First-principles data

TaN (tantalum(III) nitride) (P-6m2), free-standing 2.94 nm thick (11-20) film, 20-atomic-layer film with current flowing along [0001] at 300 K; r2SCAN meta-GGA (remark: not checked against measurements; magnetic here, unlike the bulk, perhaps spuriously); ballistic electrical conductance per unit width with a rigid -0.2 eV shift of the Fermi level: 6.14 G₀/nm; ballistic electrical conductance per unit width with a rigid -0.1 eV shift of the Fermi level: 6.19 G₀/nm; ballistic electrical conductance per unit width with a rigid +0.1 eV shift of the Fermi level: 6.56 G₀/nm; ballistic electrical conductance per unit width with a rigid +0.2 eV shift of the Fermi level: 5.76 G₀/nm